Simulation summary

Hf1 S4 Se6 Sn4 (P3m1), ε_biax = -1% in the (0001) plane; rev-vdW-DF2; median photon energy of the optical transitions 3.873 eV; energy relative to the unstrained structure 2.124 meV/atom; mean biaxial stress (tension positive) -1.346 GPa
Ni2In-type strontium fluoride (P63/mmc), under 3 GPa; HSE06+BSE; median photon energy of the optical transitions 12.22 eV
CuAu-I ordered InGaAs2 (P-4m2); r²SCAN+D3(BJ); median photon energy of the optical transitions 3.816 eV
WO3 (P6322); SCAN; median photon energy of the optical transitions 4.329 eV
O8 Se3 Te1 (Pm), uniaxial [010] strain of +2%, laterally clamped; HSE06+BSE; median photon energy of the optical transitions 6.408 eV
B2 Ge1 Mg1 O6 (R-3), under 2 GPa; DFT (PBEsol); median photon energy of the optical transitions 11.49 eV
Cs1 I1 O2 (C2/c); MGGAC; median photon energy of the optical transitions 8.524 eV
CS2 (carbon disulfide) (Cmce), under 2 GPa; mBJ; median photon energy of the optical transitions 4.596 eV
2H beta-gallium selenide, +0.5% uniaxial strain parallel to [0001]; r²SCAN+D3(BJ); median photon energy of the optical transitions 5.117 eV; energy relative to the unstrained structure 0.018 meV/atom; longitudinal stress in uniaxial tension (+) or compression (−) 0.195 GPa
Ga2 S1 Se1 Te1 (Cc); LAK; median photon energy of the optical transitions 5.508 eV
anatase (titanium dioxide), -1.5% uniaxial strain parallel to [100]; MS0; median photon energy of the optical transitions 6.130 eV; energy relative to the unstrained structure 2.389 meV/atom; longitudinal stress in uniaxial tension (+) or compression (−) -4.234 GPa
O6 Si2 Sn1 Zn1 (R3), fixed SnZnGe2O6 cell; HSE06+BSE; median photon energy of the optical transitions 7.484 eV